Calculated properties

pristine Pt(111), reaction Mo(NtBu)2(NMe2)2 → C12H29MoN4* + H* (by C-H scission; Mo(NtBu)2(NMe2)2 = bis(tert-butylimido)bis(dimethylamido)molybdenum), 1.07 nm² surface unit cell | optB88-vdW//r²SCAN+rVV10 (remark: not checked against measurements; its electronic state is in doubt) | E(adsorbed products) − E(separated reactants) -3.41 eV
organosilicate glass (SiCOH) with 25% of the bridging O atoms replaced by CH2 (Si32C16O48H32 supercell), one triplet O2 molecule, at the diffusion bottleneck of one model cell, within a ring of 8 silicon, 2 carbon and 6 oxygen atoms, centred 2.11 Å from the nearest atom of the undistorted glass, with a closest contact of 2.23 Å between O and H | PBE0-D3(BJ) on r²SCAN+rVV10 geometries (remark: not checked against measurements; the glass is a bond-switching model; the search can miss sites where the gas takes an electron or reacts) | percolation barrier for permeation through the glass, measured from the free gas 0.74 eV | bottleneck energy of the easiest diffusion path through the glass, relative to the most stable site 0.97 eV
amorphous form of HfF4, top Hf atom (originally bonded to 6 F) carrying 1 TMEDA (TMEDA = tetramethylethylenediamine), surface unit cell of 1.39 nm² | r²SCAN+rVV10 (remark: one site of one small amorphous model) | atomic charge of Hf from Bader analysis 2.84 e | total Bader charge of the ligands 0.28 e | Hf atom outward displacement 0.11 angstrom | shortest Hf–surface bond length 2.12 angstrom | number of remaining Hf–surface bonds 4
hexagonal BaTiS3 (space group P63/mmc), r2SCAN structure | LAK + Boltzmann transport with a constant mean free path (remark: the same calculation in r2SCAN missed its lab check; its Fermi surface is small, so slight doping could change this greatly; it has a gap, or nearly one, in some functional, so may be no metal; may not be converged) | apparent carrier concentration from the magnitude of the mean Hall coefficient at 295 K 0.0239 ×10²² cm⁻³ | μH/λ at 295 K (mean free path λ in nm) 2.77 cm² V⁻¹ s⁻¹